DFT results

[PBEsol] Ti₂TaCu₆ (P6/mmm): lowest optical phonon at the zone centre (negative if imaginary) = 96.03 cm⁻¹